First-principles data

Within r²SCAN, gamma-orthorhombic B is found to have a mass density of 2.57 g/cm^3, an energy relative to the most stable decomposition products of 29 meV atom⁻¹ and an energy of cohesion of 6.16 eV atom⁻¹. Experiment gives it a density of 2.52 g/cm³ (γ (orthorhombic)). Experiment gives B (phase not stated) a cohesive energy of 560 kJ/mol (standard enthalpy of atomisation).

Within r2SCAN+rVV10, AlB2-type HfB2 in P6/mmm, hexagonal (spin polarization neglected) is found to have a mass density of 11.27 g/cm^3, an energy of cohesion of 7.53 eV atom⁻¹ and a density of states at the Fermi energy of 0.088 per eV per atom. Experiment gives HfB2 (C32, P6/mmm) a density of 11.1 g/cm³ (calculated from X-ray lattice constants). Experiment gives HfB2 (P6/mmm) a cohesive energy of 494 kcal/mol (derived from formation enthalpy at 298 K).

ZnBeTe2 in P-4m2, tetragonal was studied in r2SCAN+rVV10, where its mass density equals 5.43 g/cm^3, its energy relative to the most stable decomposition products equals 18 meV atom⁻¹ and its energy of cohesion equals 3.12 eV atom⁻¹.

NaYSi4 in I-4m2 was studied in r²SCAN, where its mass density equals 3.17 g/cm^3, its energy relative to the most stable decomposition products equals 89 meV atom⁻¹, its energy of cohesion equals 4.23 eV atom⁻¹ and its density of states at the Fermi energy equals 0.24 per eV per atom.

Sr3CaMn2O8 in P4mm, tetragonal was studied in r²SCAN, where its mass density equals 5.16 g/cm^3, its energy relative to the most stable decomposition products equals 14 meV atom⁻¹ and its energy of cohesion equals 5.39 eV atom⁻¹.

Within r²SCAN, La3AgSn3 in Cmcm, orthorhombic is found to have a mass density of 6.95 g/cm^3, an energy relative to the most stable decomposition products of 103 meV atom⁻¹, an energy of cohesion of 4.21 eV atom⁻¹ and a density of states at the Fermi energy of 0.70 per eV per atom.

Ca8Mn15NiSb16 in Cm was studied in r2SCAN+rVV10, where its mass density equals 5.11 g/cm^3, its energy relative to the most stable decomposition products equals 35 meV atom⁻¹, its energy of cohesion equals 3.58 eV atom⁻¹ and its density of states at the Fermi energy equals 0.13 per eV per atom.

Ag16Zn8Sn7MoTe8S24 in Cm, monoclinic was studied in r2SCAN+rVV10, where its mass density equals 5.31 g/cm^3, its energy relative to the most stable decomposition products equals 113 meV atom⁻¹ and its energy of cohesion equals 3.32 eV atom⁻¹.

LaCdAsO in P4/nmm, tetragonal was studied in r2SCAN+rVV10, where its mass density equals 6.95 g/cm^3 and its energy of cohesion equals 4.91 eV atom⁻¹.

Ag12Zn12In11IrSe36 in P1, triclinic was studied in r2SCAN+rVV10, where its mass density equals 5.76 g/cm^3, its energy relative to the most stable decomposition products equals 55 meV atom⁻¹, its energy of cohesion equals 3.21 eV atom⁻¹ and its density of states at the Fermi energy equals 0.00 per eV per atom.

Within r2SCAN+U+rVV10, Ba4CaCu2O6(CO3) in Amm2, orthorhombic is found to have a mass density of 5.40 g/cm^3 and an energy relative to the most stable decomposition products of 8 meV atom⁻¹.

Within r²SCAN, ZrNbGa6 in P4/mmm is found to have a mass density of 7.63 g/cm^3, an energy relative to the most stable decomposition products of 4 meV atom⁻¹, an energy of cohesion of 4.07 eV atom⁻¹ and a density of states at the Fermi energy of 0.17 per eV per atom.

Within r2SCAN+rVV10, SrZrO3 in Cmcm is found to have a mass density of 5.46 g/cm^3, an energy relative to the most stable decomposition products of 7 meV atom⁻¹ and an energy of cohesion of 6.94 eV atom⁻¹. Measurements on SrZrO3 (Pnma) find a density of 5.45 g/cm³.

Within r2SCAN+U, rutile-type FeF2 is found to have a mass density of 4.24 g/cm^3 and an energy relative to the most stable decomposition products of -193 meV atom⁻¹. Experimentally, FeF2 (P42/mnm) has a density of 4.28 g/cm³ (rutile).

Within revTPSS, La2Ga6Al in P-3m1 is found to have a mass density of 6.67 g/cm^3 and a density of states at the Fermi energy of 0.30 per eV per atom.

Y2MgGa2 in P4/mbm, tetragonal was studied in r²SCAN, where its mass density equals 4.86 g/cm^3, its energy relative to the most stable decomposition products equals 18 meV atom⁻¹, its energy of cohesion equals 3.76 eV atom⁻¹ and its density of states at the Fermi energy equals 0.58 per eV per atom.

BaCo2Si2 in I4/mmm was studied in r²SCAN, where its mass density equals 5.54 g/cm^3, its energy relative to the most stable decomposition products equals 24 meV atom⁻¹, its energy of cohesion equals 4.57 eV atom⁻¹ and its density of states at the Fermi energy equals 0.29 per eV per atom.

Heusler Ni2TiSn was studied in r2SCAN+rVV10, where its mass density equals 8.53 g/cm^3, its energy relative to the most stable decomposition products equals 44 meV atom⁻¹, its energy of cohesion equals 5.01 eV atom⁻¹ and its density of states at the Fermi energy equals 0.57 per eV per atom. Experimentally, it has a density of 8.35 g/cm³ (AlCu2Mn type, powder, X-ray density).

RbYSe2 in P63/mmc, hexagonal was studied in r²SCAN, where its mass density equals 4.49 g/cm^3, its energy relative to the most stable decomposition products equals -159 meV atom⁻¹ and its energy of cohesion equals 4.52 eV atom⁻¹.

BiSe2 in C2/m, monoclinic was studied in vdW-DF-cx, where its mass density equals 7.57 g/cm^3 and its energy relative to the most stable decomposition products equals 19 meV atom⁻¹.

Ca2GaSn in Amm2, orthorhombic was studied in r²SCAN, where its mass density equals 3.93 g/cm^3, its energy relative to the most stable decomposition products equals 17 meV atom⁻¹, its energy of cohesion equals 3.25 eV atom⁻¹ and its density of states at the Fermi energy equals 0.27 per eV per atom.

Within r2SCAN+rVV10, NaYbSe2 in R-3m, rhombohedral is found to have a mass density of 5.98 g/cm^3, an energy relative to the most stable decomposition products of 10 meV atom⁻¹, an energy of cohesion of 3.97 eV atom⁻¹ and a density of states at the Fermi energy of 0.74 per eV per atom.

Within r2SCAN+rVV10, hcp Hf in P63/mmc, hexagonal (spin polarization neglected) is found to have a mass density of 13.42 g/cm^3, an energy of cohesion of 6.69 eV atom⁻¹ and a density of states at the Fermi energy of 0.615 per eV per atom. Measurements on Hf (P63/mmc) find a cohesive energy of 619.2 kJ/mol, or 6.418 eV per atom (atomisation enthalpy). Measurements on Hf (hcp, P63/mmc) find a density of 13.3 g/cm³ (298 K).

Within r²SCAN, Zr26TiO54 in Fm-3m, cubic (spin polarization neglected) is found to have a mass density of 6.17 g/cm^3 and an energy of cohesion of 7.42 eV atom⁻¹.

Sr3La(CN2)2F5 in Cm was studied in r²SCAN, where its mass density equals 4.44 g/cm^3, its energy relative to the most stable decomposition products equals -4 meV atom⁻¹ and its energy of cohesion equals 5.80 eV atom⁻¹.

Within r²SCAN, Cu2ZnSiSeS3 in Pc, monoclinic is found to have a mass density of 4.40 g/cm^3, an energy relative to the most stable decomposition products of 11 meV atom⁻¹ and an energy of cohesion of 3.79 eV atom⁻¹.

Within r²SCAN, CaPb3Te4 in Pm-3m, cubic is found to have a mass density of 7.07 g/cm^3, an energy relative to the most stable decomposition products of 5 meV atom⁻¹ and an energy of cohesion of 3.31 eV atom⁻¹.

Within r²SCAN, Bi2SeS2 in Pnma, orthorhombic (spin polarization neglected) is found to have a mass density of 6.68 g/cm^3 and an energy of cohesion of 3.00 eV atom⁻¹.

Within r2SCAN+rVV10, Cu2InBSe4 in I-42m, tetragonal is found to have a mass density of 5.86 g/cm^3, an energy relative to the most stable decomposition products of 39 meV atom⁻¹ and an energy of cohesion of 3.83 eV atom⁻¹.

Within r²SCAN, ScHf3N4 in Pm-3m is found to have a mass density of 11.53 g/cm^3, an energy relative to the most stable decomposition products of 12 meV atom⁻¹ and a density of states at the Fermi energy of 0.25 per eV per atom.

Ba3Bi2Te2S4 in R-3m, rhombohedral was studied in r2SCAN+rVV10, where its mass density equals 5.67 g/cm^3, its energy relative to the most stable decomposition products equals 29 meV atom⁻¹ and its energy of cohesion equals 4.11 eV atom⁻¹.

BaGe2O5 in Cmce was studied in r²SCAN, where its mass density equals 6.13 g/cm^3, its energy relative to the most stable decomposition products equals 29 meV atom⁻¹ and its energy of cohesion equals 5.24 eV atom⁻¹.